Fe5Co3Pd2(101) slab [P4/mmm, #123], 10.8 Å thick film; hybrid DFT (HSE06); work function: 4.0 eV
Zn3CdHg2S6 [P1]; PET-OMat-S (machine-learned potential); volume: 23 Å³ per atom
Nb2Mo3(10-11) slab [R-3m, #166], 11.2 Å thick film; r²SCAN+rVV10; density of states within about 0.2 eV of the Fermi level: 0.769 states/eV per atom
Zr2Nb [P4/nmm]; r²SCAN+SOC; density of states within about 0.2 eV of the Fermi level: 1.384 states/eV per atom
NbPd(101) slab [P4/mmm, #123], 11.5 Å thick film; DFT (PBEsol); density of states within about 0.2 eV of the Fermi level: 1.040 states/eV per atom
Pd5In [R32, #155]; DFT (r2SCAN); density of states within about 0.4 eV of the Fermi level: 0.905 states/eV per atom
Nb2Mo2O11 [R-3m, #166], two-dimensional (2D) nanosheet, 1L; rVV10; formation energy: -2.4 eV per atom
Sc3Pt2Ag3 [P31m], neutral N interstitial, 24-atom cell, from the pure elements; MS1 (remark: doubtful: it includes the strain energy of another functional's geometry); formation energy: 0.2 eV
Hf2Sb(001) slab [I4/mmm, #139], 14.2 Å thick film; r²SCAN+rVV10; work function: 4.3 eV
Zr3Pd2In [P4/mmm, #123], Vac_Pd^0, pure-element reservoirs, 24-atom supercell; DFT (r2SCAN); formation energy: 2.3 eV
Rb4IrO4 [I4/m], (100) surface, 16.3 Å film; r²SCAN+D3(BJ)-ATM (remark: not the ground state); electron affinity: 1.0 eV
Ag8Cu [R-3, #148]; DFT (PBEsol); density of states within about 0.2 eV of the Fermi level: 0.280 states/eV per atom